{"compound": "Hg3CdS3Te", "space_group": "R3m", "method": "r2SCAN", "mean atomic volume [Å^3/atom]": 28}
{"compound": "Ir2SbAsS2", "space_group": "P2_1", "method": "HSE06", "mean atomic volume [Å^3/atom]": 17}
{"compound": "Nb2W2C3", "space_group": "C2/m", "method": "PET-MAD-S 1.6 (machine-learned potential)", "mean atomic volume [Å^3/atom]": 12}
{"compound": "Ga2AsPO6", "space_group": "R3m", "method": "HSE06", "mean atomic volume [Å^3/atom]": 13}